Simulation summary

- ScCoSi in P-62m: r2SCAN (remark: the magnetic order is undecided) maximum on-site magnetic moment 1.34 Bohr magnetons, magnetisation μ$_{0M}$ 0.09 T, Fermi-level spin polarization magnitude 28 %, E(lowest non-FM order) − E(FM) -19 meV per magnetic atom
- Ir13 Y5 in P$\bar{6}$m2: r2SCAN ΔE$_{f}$ -0.7 eV/atom
- Al3 N4 Nb1 (10$\bar{1}$0) surface in P6$_{3}$/mmc: r2SCAN surface energy per unit area 2.2 J/m2
- N17 O7 Sb1 Zr15 in P1: r2SCAN mean atomic volume 13 Å3/atom
- Be4 Ni5 Si2 (001) surface in Immm, no spin: LDA surface energy per unit area 2.4 J/m2
- Bi1 O6 Y3 in Ia$\bar{3}$: r2SCAN total magnetic moment per atom 0.0 μ_B/atom
- Pd5Pb3 in P2/c, (010) surface: r2SCAN E$_{vac}$ − E$_{F}$ 4.2 eV
- Cr23 O72 Ru1 in Pm: r2SCAN+rVV10 (remark: the magnetic order is undecided) total magnetic moment per atom 0.0 μ_B/atom
- copper selenophosphate in Pmn2$_{1}$: r2SCAN volumetric mass density 5.48 g/cc, energy relative to the most stable decomposition products -18 meV/atom, E$_{coh}$ 3.36 eV/atom
- Ca3Bi2Al2O3 in R32, elements: metals: r2SCAN formation energy E$_{f}$ of the most favorable swap defect between two different elements 3.56 eV
- calcite-type indium borate: r2SCAN+rVV10 DOS effective mass of electrons m$_{de}$ 0.46 mₑ, hole density-of-states effective mass 6.30 mₑ, minimum energy separation to the next conduction band for states near the CBM 3.39 eV, electron effective mass in the lightest direction 0.39 mₑ, maximum directional electron effective mass 0.64 mₑ, energy separation between the CBM and the opposite-spin conduction band edge 0.00 eV
- As1 Hf1 Rh1 in P6$_{3}$mc: r2SCAN ΔE$_{f}$ -1.0 eV/atom
- Ba1 Ni2 P4 in Cccm: PBEsol ΔE$_{f}$ -0.7 eV/atom
- Ge1 O4 Sn2 in P4$_{2}$/mbc: HSE06 calculated min. direct gap 2.26 eV
- Hf2Bi2N in I4/mmm: vdW-DF-cx ΔE$_{f}$ -0.5 eV/atom
- Ru2 V1 Y1 (311) surface in Fm$\bar{3}$m: r2SCAN E$_{vac}$ − E$_{F}$ 3.0 eV
- Al1 Ca1 Ce1 O6 Si1 in R3: r2SCAN+U volumetric mass density 5.51 g/cc, energy relative to the most stable decomposition products 89 meV/atom
- Hg1 K4 Mo3 O12 in C2/c: r2SCAN ΔE$_{f}$ -2.1 eV/atom
- Na8Al6Si6O25 in P23: r2SCAN volumetric mass density 2.17 g/cc, energy relative to the most stable decomposition products 61 meV/atom, E$_{coh}$ 5.72 eV/atom
- As2 Cd1 Mg1 Zn1 in P4$_{2}$/nmc: r2SCAN mean atomic volume 23 Å3/atom
- Bi1 Mg1 O3 (01$\bar{1}$2) surface in R3: r2SCAN (remark: may be polar) surface energy per unit area 0.7 J/m2
- mercury selenide in C2/c: PBEsol, with faces that a learned potential relaxed and DFT didn't 5 nm particle formation energy from slabs optimized with a machine learning potential rather than DFT -0.106 eV/atom
- Ge1 Pd3 Sn2 in Pnma: r2SCAN volumetric mass density 9.44 g/cc, energy relative to the most stable decomposition products 28 meV/atom, E$_{coh}$ 4.21 eV/atom, density of states at the Fermi energy 0.26 per eV per atom
- B6 Ba3 Ca5 N12 Na2 in R$\bar{3}$m: HSE06 calculated VBM–CBM gap 3.1 eV
- Al4 Fe1 Ga2 Ni13 Ti2 Zn8 in Amm2: r2SCAN volumetric mass density 7.75 g/cc, energy relative to the most stable decomposition products 33 meV/atom, E$_{coh}$ 3.94 eV/atom, density of states at the Fermi energy 0.52 per eV per atom
- ordered GeTe$_{0.5}$S$_{0.5}$ in P6$_{3}$mc: the study of doping limits (r2SCAN+rVV10, against HSE06's band edges) p-type pinning energy relative to the VBM -0.72 eV, n-type doping limit below the conduction band minimum 0.48 eV
- N8 Rb1 Sc4 Zr3 in P2/m: r2SCAN elongation ratio of the Wulff shape 1.13, particle flatness (Wulff model) 5.17, relative area of the most exposed facet family in the Wulff construction 72 %, mean specific surface energy of the Wulff polyhedron 0.58 J/m2, energy of formation for a particle 5 nanometres in size -1.807 eV/atom, equilibrium crystal shape (ECS) sphericity Ψ 0.56
- Cu1 F48 Pd8 Sr7 in P1: a learned potential, on a structure that the potential relaxed and DFT didn't volume of the MLFF-optimized structure without DFT optimization 13.99 Å3/atom, MLIP formation energy (MLIP-relaxed structure, no DFT relaxation) -2.291 eV/atom, energy relative to competing phases from a machine-learning potential, on a geometry optimized with the potential but not with DFT 31 meV/atom
- beta-dicalcium silicate (100) surface in P2$_{1}$/c: r2SCAN ionization energy 6.1 eV
- N8 Sc4 W1 Y2 in C2/m: r2SCAN volumetric mass density 5.66 g/cc, E$_{coh}$ 6.42 eV/atom
- Al1 Pt6 Zn1 in P4/mmm: r2SCAN modulus of rigidity 88 GPa, Young modulus 236 GPa
- Mg1 N4 Re1 Sc1 in Imma: r2SCAN modulus of rigidity 102 GPa, Young modulus 257 GPa